crystal & space group & method & N(E) within ~0.4 eV of E$_{F}$ [states/eV per atom] \\
\hline
Hf3ZrCo4Zn4 & Cm & vdW-DF2 & 0.587 \\